Computed values

a-In-Zn-O (cation ratio In:Zn = 1:1), O atom (neighbours Zn at 1.95 Å (which has 4 O), In at 2.09 Å (5 O), In at 2.16 Å (6 O), In at 2.23 Å (5 O); 2.56 Å from the defect) at an O vacancy holding one H (charge +1; as H on metal; the missing O was bonded to 3 In and 1 Zn; nearest metals Zn at 1.8 Å, In at 2.2 Å, In at 2.3 Å, In at 2.8 Å and In at 2.9 Å) | LAK ΔSCF on r2SCAN geometries (remark: not checked against measurements; a learned potential made the glass; without the cell's charged background, about 0.2 eV higher per unit of positive charge) | O 1s XPS binding energy shift vs. the mean over O atoms in the defect-free film: 0.19 eV
hydroxylated hexagonal La2O3(0001) (10.0 OH/nm²), O atom (bonded to C, and to 2 La of the surface) of intact adsorbed acetic acid, θ = 0.83 nm⁻² | PBEsol ΔSCF on r2SCAN+rVV10 geometries (remark: its lab check passed, but had no case like this; one of several forms of this termination; the surface is metastable, as it has a lower form; the substrate's O line converged slowly; at best metastable, as a reacted form is lower; a bond of the surface opens; a little less sure, as it converged slowly) | O 1s BE shift from the substrate signal: 2.02 eV